First-principles data

v2-sregTM run on CeRhPb (#189), neutral Ce on the Rh site (CeRh) (next to 3 Ce and 6 Pb), calculated in a cell of 27 atoms finished: net spin moment of the cell = 2.581 μB, largest spin moment on one atom = 0.576 μB
PBEsol run on TaNiGe (P-62m), neutral Ge vacancy (next to 3 Ni and 6 Ta), 27-atom cell finished: density of states within about 0.4 eV of the Fermi level = 0.733 states/eV per atom
r2SCAN run on RuCo4Ni(010) surface (#38), d_slab = 5.0 Å (remark: doubtful) finished: work function = 4.40 eV
MACE-MPA-0 (machine-learned potential) run on SiGe(010) surface (#8), 3.9 Å film with H-terminated surfaces finished: surface energy relative to the bulk and H2 molecules = 0.125 J/m²
HISS run on AlB4P3As2 (#160), As-site Sb (SbAs) (4-fold site), site fraction 1/14 finished: computed widest gap near the Fermi level = 1.224 eV, computed gap between filled and empty levels = 1.224 eV
r2SCAN run on WTiC2 (Pmm2), Ta substituting for Ti, 1 in 8 finished: lattice constant a = 2.789 Å, lattice constant b = 2.957 Å, lattice constant c = 5.170 Å, mean distance from the doped site to its 6 nearest neighbours = 2.238 Å, change in volume per atom = 0.473 %
PBEsol run on Fe5Ga(110) surface (#12), d_slab = 10.4 Å finished: work function = 4.17 eV
SevenNet-l3i5 (machine-learned potential) run on Zn3Se2Te (#156), neutral Te self-interstitial (Te_i), pure-element reservoirs, 48-atom supercell finished: defect formation energy = 2.40 eV
r2SCAN+rVV10 run on Hf3CoGe2(001) surface (#62), d_slab = 10.3 Å (remark: doubtful: it includes the strain energy of another functional's geometry) finished: surface energy = 2.14 J/m2
PBEsol run on Zr3Nb2Ge3 (#193), neutral Nb vacancy (VNb), calculated in a cell of 32 atoms finished: density of states within about 0.4 eV of the Fermi level = 0.565 states/eV per atom
r2SCAN run on Fe4GaSn2Ge (#107) finished: density of states within about 0.4 eV of the Fermi level = 0.542 states/eV per atom
PBEsol run on SrAuZn3 (I4mm), neutral Au vacancy, 25-atom cell, from the pure elements finished: defect formation energy = 1.53 eV
HISS run on PtAgO2(110) surface (#12), d_slab = 8.8 Å finished: computed smallest direct gap = 0.871 eV
HSE06 run on CaY2Cu (P4/mmm), Zn substituting for Cu, 1 in 8 finished: substitution energy = -0.26 eV
r2SCAN run on Cr3Co(001) surface (#63), d_slab = 8.0 Å (remark: doubtful) finished: computed band gap = 0.00 eV
DD-r2SCANH run on ilmenite-type NiTiO3 (remark: not the ground state) finished: computed widest gap near the Fermi level = 3.613 eV, computed gap between filled and empty levels = 3.613 eV, largest spin moment on one atom = 1.704 μB; vs measured: ordered moment = 2.2 μB (trigonal, for Ni, 4.2 K)
r2SCAN run on Sc2ZnN(110) surface (#63), d_slab = 9.3 Å finished: mean distance to the nearest neighbour = 2.251 Å, distance between the film's outermost nuclei = 8.047 Å, shortest distance between two atoms = 2.055 Å
r2SCAN run on Ba2ZnO3 (#15), O-site P (PO) (site 3 of 4), site fraction 1/12 finished: net spin moment of the cell = 1.001 μB, largest spin moment on one atom = 0.343 μB
r2SCAN run on Ag8P(110) surface (#139), d_slab = 12.1 Å finished: mean distance to the nearest neighbour = 2.766 Å, distance between the film's outermost nuclei = 10.09 Å, shortest distance between two atoms = 2.641 Å
HSE06 run on Hf2Nb2Ti3C7 (#166) finished: energy of formation = -0.92 eV/atom
rMS-RPBEl run on BaSn2O3 (Pca21), N substituting for O (site 2 of 3), 1 in 12 finished: net spin moment of the cell = 0.946 μB, largest spin moment on one atom = 0.167 μB
r2SCAN run on Y2Cu2Ga (#12) finished: lattice constant a = 6.872 Å, lattice constant b = 8.574 Å, lattice constant c = 4.183 Å
WC run on CaNi2P4(010) surface (#70), d_slab = 11.5 Å (remark: doubtful: it includes the strain energy of another functional's geometry) finished: surface energy = 1.24 J/m2
TM run on Y2MnGa3 (#194), Mn-site Cu (CuMn), doped with 25% copper (remark: doubtful) finished: density of states within about 0.4 eV of the Fermi level = 0.740 states/eV per atom, spin polarisation near the Fermi level = -4.45 %, net spin moment of the cell = 2.729 μB, largest spin moment on one atom = 3.082 μB